r²SCAN run on NaPrP2S6 (No. 14) finished: n-type DOS effective mass = 4.2 m₀, effective density of states at the conduction band edge at 300 K = 2.1e+20 cm^-3, energy separation to the next conduction band = 0.00 eV, hole effective mass = 2.5 m₀, valence-band density-of-states effective mass = 5.1 m₀, NV (300 K) = 2.9e+20 cm^-3
r²SCAN run on Na8SnP4 (Fd-3m) finished: n-type DOS effective mass = 0.21 m₀, effective density of states at the conduction band edge at 300 K = 2.4e+18 cm^-3, energy separation to the next conduction band = 0.62 eV, hole effective mass = 2.9 m₀, valence-band density-of-states effective mass = 11 m₀, NV (300 K) = 8.5e+20 cm^-3
r2SCAN+rVV10 run on C24H8O6 (No. 14) finished: n-type DOS effective mass = 1.7 m₀, effective density of states at the conduction band edge at 300 K = 5.6e+19 cm^-3, energy separation to the next conduction band = 0.00 eV, hole effective mass = 5.2 m₀, valence-band density-of-states effective mass = 4.5 m₀, NV (300 K) = 2.4e+20 cm^-3
r2SCAN+U run on Ac2CoFeO6 (No. 123) finished: n-type DOS effective mass = 6.4 m₀, effective density of states at the conduction band edge at 300 K = 4.1e+20 cm^-3, splitting between the lowest CB and the next like-spin CB = 0.04 eV, hole effective mass = 0.91 m₀, valence-band density-of-states effective mass = 2.7 m₀, NV (300 K) = 1.1e+20 cm^-3
r²SCAN run on Sr3N2 (No. 167) finished: n-type DOS effective mass = 0.25 m₀, effective density of states at the conduction band edge at 300 K = 3.2e+18 cm^-3, energy separation to the next conduction band = 2.10 eV, hole effective mass = 2.6 m₀, valence-band density-of-states effective mass = 7.8 m₀, NV (300 K) = 5.4e+20 cm^-3
r²SCAN run on CuSnTeO6 (No. 15) finished: n-type DOS effective mass = 13 m₀, effective density of states at the conduction band edge at 300 K = 1.1e+21 cm^-3, splitting between the lowest CB and the next like-spin CB = 0.00 eV, hole effective mass = 7.6 m₀, valence-band density-of-states effective mass = 6.6 m₀, NV (300 K) = 4.3e+20 cm^-3
r2SCAN+U+rVV10 run on NaTl3VCl6 (No. 166) finished: n-type DOS effective mass = 1.0 m₀, effective density of states at the conduction band edge at 300 K = 2.6e+19 cm^-3, splitting between the lowest CB and the next like-spin CB = 0.00 eV, valence-band density-of-states effective mass = 21 m₀, NV (300 K) = 2.4e+21 cm^-3, valence-band separation Ev1 − Ev2 within the VBM spin channel = 0.00 eV
r2SCAN+rVV10 run on BaAu2GeSe2S2 (C2) finished: n-type DOS effective mass = 0.38 m₀, effective density of states at the conduction band edge at 300 K = 6e+18 cm^-3, energy separation to the next conduction band = 1.46 eV, hole effective mass = 0.53 m₀, valence-band density-of-states effective mass = 0.67 m₀, NV (300 K) = 1.4e+19 cm^-3
r2SCAN+rVV10 run on KBa4Cl10 (No. 12) finished: n-type DOS effective mass = 8.0 m₀, effective density of states at the conduction band edge at 300 K = 5.6e+20 cm^-3, splitting between the lowest CB and the next like-spin CB = 4.61 eV, energy of the opposite-spin conduction band minimum above the CBM = 4.69 eV, hole effective mass = 30 m₀, valence-band density-of-states effective mass = 5.3 m₀
r2SCAN+U+rVV10 run on CsErMnCl6 (No. 149) finished: n-type DOS effective mass = 8.0 m₀, effective density of states at the conduction band edge at 300 K = 5.7e+20 cm^-3, splitting between the lowest CB and the next like-spin CB = 0.00 eV, energy of the opposite-spin conduction band minimum above the CBM = 0.11 eV, hole effective mass = 12 m₀, valence-band density-of-states effective mass = 9.9 m₀
r²SCAN run on SrF4 (No. 12) finished: n-type DOS effective mass = 28 m₀, effective density of states at the conduction band edge at 300 K = 3.7e+21 cm^-3, hole effective mass = 2.0 m₀, valence-band density-of-states effective mass = 8.9 m₀, NV (300 K) = 6.7e+20 cm^-3, E(VB) − E(VB−1) = 0.11 eV
r2SCAN+rVV10 run on Au2Se (No. 224) finished: n-type DOS effective mass = 0.33 m₀, effective density of states at the conduction band edge at 300 K = 4.8e+18 cm^-3, energy separation to the next conduction band = 0.58 eV, hole effective mass = 2.1 m₀, valence-band density-of-states effective mass = 6.6 m₀, NV (300 K) = 4.2e+20 cm^-3